Computed values

crystal, symmetry, system, method, result
Ti7NbN8, C2/m, -, PBE, electronic DOS in a window of about ±0.4 eV centered on the Fermi energy 0.422 states/eV per atom
Ta5WC6, Cmmm, -, PW91, electronic DOS in a window of about ±0.4 eV centered on the Fermi energy 0.350 states/eV per atom
TiCo6Ge6, P6/mmm, +2% biaxial strain in the (11-20) plane, TPSS, electronic DOS in a window of about ±0.4 eV centered on the Fermi energy 0.790 states/eV per atom
VS2, No. 205, -, AM05, electronic DOS in a window of about ±0.4 eV centered on the Fermi energy 0.906 states/eV per atom; spin polarization near E_F 53.65 %; largest on-site spin moment 1.524 Bohr magnetons